Simulation summary

formula; method; remark; binding energy (positive if they attract) (between neutral defects) [eV]
W_Mo–H_ad complex in free-standing monolayer 2H-MoTe2; r2SCAN+rVV10; "the same atoms are lower as another defect; not checked against measurements"; 0.00
Zn on In's site beside a vacancy of Se in free-standing monolayer InSe; r2SCAN+rVV10; not checked against measurements; 0.39